First-principles data

r2SCAN+D3(BJ) run on gallium selenide GaSe (C2/m), on the lattice of GaTe finished: ⟨dNN⟩ = 2.489 Å, average nearest-neighbor distance at the 3-coordinate Se site = 2.545 Å
rVV10 run on V2Se3Te (P-6m2), on the lattice of Mo2Se3Te finished: ⟨dNN⟩ = 2.581 Å, average nearest-neighbor distance at the 6-coordinate V site = 2.581 Å
r2SCAN run on HfTi2AlC4 (Pmmm), on the lattice of HfZr2AlC4 finished: ⟨dNN⟩ = 2.288 Å, average nearest-neighbor distance at the 6-coordinate Ti site = 2.309 Å
rVV10 run on Mo2TiS3Se3 (P3m1), on the lattice of Hf2TiS3Se3 finished: ⟨dNN⟩ = 2.546 Å, average nearest-neighbor distance at the 6-coordinate Mo site = 2.580 Å